{"compound": "germanium (Ge)", "system": "N_Ge-F_i, at the measured lattice, charge 0, atom: F with 1 Ge at 1.80 Å, part of the defect", "method": "PBEsol ΔSCF on r2SCAN geometries", "remark": "such values missed their lab check, which had only other elements; one k-point can split like atoms by about 0.3 eV", "ΔEB(F 1s) relative to F_i (q = -1) [eV]": 1.96}
{"compound": "clean (0001) face of Al2O3 in the alpha phase", "system": "F atom (in F5Mo; bonded to Mo; one of 2 alike) of the adsorbed product of the step MoF6 → MoF5* + F*, coverage 0.73 per nm²", "method": "PBEsol ΔSCF on r2SCAN+rVV10 geometries", "remark": "not checked against measurements; the product may have lower forms; less sure, as electrons probably drifted into a level that the hole pulls down", "F 1s binding energy minus that of F bonded to Mo in gaseous MoF6 [eV]": -3.46}
{"compound": "amorphous SiO2 surface with OH at an areal density of 4.1 nm⁻²", "system": "F atom (bonded to Si; accepting an H bond from O) of intact adsorbed SiF2, coverage 0.69 per nm²", "method": "HSE06 ΔSCF on r2SCAN+rVV10 geometries", "remark": "not checked against measurements; one small patch, and a learned potential made the glass; the surface is metastable, as it has a lower form; at best metastable, as a reacted form is lower", "F 1s binding energy minus that of F bonded to Si in gaseous SiF2 [eV]": -1.79}
{"compound": "bare monoclinic HfO2(-111)", "system": "F atom (bonded to Mo; F-Mo 1.84 Å) of intact adsorbed MoF6, coverage 0.76 per nm²", "method": "PBEsol ΔSCF on r2SCAN+rVV10 geometries", "remark": "not checked against measurements; at best metastable, as a reacted form is lower; less sure, as electrons probably drifted into a level that the hole pulls down", "F 1s binding energy minus that of F bonded to Mo in gaseous MoF6 [eV]": -2.77}
{"compound": "0.5 ML O(3-fold hollow)/Mo(110)-(2×1)", "system": "F atom (bonded to W, and to Mo of the surface; one of 2 alike) of intact adsorbed WF6, coverage 0.89 per nm²", "method": "r2SCAN ΔSCF on r2SCAN+rVV10 geometries", "remark": "not checked against measurements", "F 1s binding energy shift relative to F bonded to W in gas-phase WF6 (work function of the adsorbate-free surface added) [eV]": -3.90, "initial-state part of BE(F 1s) + Φ(adsorbate-free surface) − BE(1s of W-bonded F in WF6 gas) [eV]": -1.17, "final-state relaxation contribution to the F 1s chemical shift from fluorine bonded to tungsten in the free WF6 molecule, vacuum-referenced by adding the adsorbate-free surface's work function [eV]": -2.73}
{"compound": "Ru(0001) (clean surface)", "system": "F atom (bonded to Mo) of intact adsorbed MoF6, coverage 0.99 per nm²", "method": "RPBE ΔSCF on r2SCAN+rVV10 geometries", "remark": "not checked against measurements; at best metastable, as a reacted form is lower", "F 1s binding energy shift relative to F bonded to Mo in gas-phase MoF6 (work function of the adsorbate-free surface added) [eV]": -5.11}
{"compound": "p(2×2)-O/Ir(111) (0.25 ML, fcc hollow)", "system": "F atom (bonded to B; one of 2 alike) of intact adsorbed BF3, coverage 0.98 per nm²", "method": "RPBE ΔSCF on r2SCAN+rVV10 geometries", "remark": "not checked against measurements; a bond of the surface opens", "F 1s binding energy shift relative to F bonded to B in gas-phase BF3 (work function of the adsorbate-free surface added) [eV]": -4.46}
{"compound": "bare Si(100), with buckled dimers (p(2×2))", "system": "F atom (bonded to Si, and to Si of the surface) of intact adsorbed SiMe3F, coverage 0.85 per nm²", "method": "HSE06 ΔSCF on r2SCAN+rVV10 geometries", "remark": "not checked against measurements; at best metastable, as a reacted form is lower", "core-level F 1s binding-energy shift (relative to F bonded to Si in gaseous SiMe3F) [eV]": 0.61}